DFT results

La3Co2Si2N3 in I4/mmm
functional: PBEsol+DMFT
calculated bandgap energy: 0.00 eV

intermetallic Au2CuZn4 in R-3m, (0001) surface plane, 6.8-Å-thick slab
functional: HSE06
calculated bandgap energy: 0.00 eV

intermetallic Ru2Ni2Cu in I4/mmm, (110) surface plane, 5.5-Å-thick slab
functional: PBEsol
calculated bandgap energy: 0.00 eV

lanthanum cobalt boride LaCo4B4 in P42/n
functional: HSE06
calculated bandgap energy: 0.00 eV

intermetallic TiTaCo2Al4 in P4mm
functional: HSE06
calculated bandgap energy: 0.00 eV

ordered In0.75Ga0.25Sb in Amm2
functional: PBEsol
calculated bandgap energy: 0.00 eV

baddeleyite-type ScOF, (010) surface plane, 7.7-Å-thick slab
functional: PBEsol
calculated bandgap energy: 2.71 eV

MnCu2Al Heusler alloy, (110) surface plane, 8.3-Å-thick slab
functional: optB86b-vdW
calculated bandgap energy: 0.00 eV
experiment: bulk MnCu2Al (Heusler, Fm-3m): band gap = 0 eV (metallic, no gap)

Cs4N6BrCl in Cmmm
functional: M06-SX
calculated bandgap energy: 5.32 eV

Sr3GeO in Pnma, (100) surface, 7.1 Å film
functional: HSE06
calculated bandgap energy: 0.41 eV

Na4SnSe4 in P-421c, (001) surface, 14.5 Å film
functional: TM
calculated bandgap energy: 1.81 eV
experiment: bulk Na4SnSe4 (tetragonal): band gap = 2.17 eV (single crystal)

perovskite SrHfS3 in Pnma, (100) surface, 14.1 Å film
functional: HISS+SOC
calculated bandgap energy: 3.01 eV

RbAgC2 in P4/mmm
functional: r2SCAN
calculated bandgap energy: 2.81 eV

intermetallic Ru3CoNiAl5 in P4mm, (110) surface plane, 4.2-Å-thick slab
functional: BEEF-vdW
calculated bandgap energy: 0.00 eV

LaMnSbO6 in P312
functional: HSE06
calculated bandgap energy: 4.09 eV

intermetallic Ta2WMn in Fm-3m, (110) surface plane, 11.1-Å-thick slab
functional: HSE06
calculated bandgap energy: 0.00 eV

Ti4AuC2As in P-6m2
functional: HSE06
calculated bandgap energy: 0.00 eV

francium thallium iodide Fr2Tl3I5 in C2/m
functional: HSE06
calculated bandgap energy: 3.58 eV

BaAg4Sb2 in P42/mnm, (100) surface, 8.5 Å film
functional: HISS
calculated bandgap energy: 0.00 eV

YHBrI in R3m
functional: HSE06+D3
calculated bandgap energy: 4.10 eV

intermetallic La3IrPt in C2/m, (100) surface plane, 14.2-Å-thick slab
functional: HSE06
calculated bandgap energy: 0.00 eV

Sr3Au2Sn in P4/mmm, (110) surface, 8.0 Å film
functional: HSE06
calculated bandgap energy: 0.00 eV

ordered Sc0.2In0.8N in Cm, (010) surface plane, 5.3-Å-thick slab
functional: r2SCAN+D3(BJ)-ATM
calculated bandgap energy: 0.78 eV

intermetallic Ti2IrRh in Cmcm, (001) surface plane, 4.3-Å-thick slab
functional: HSE06
calculated bandgap energy: 0.00 eV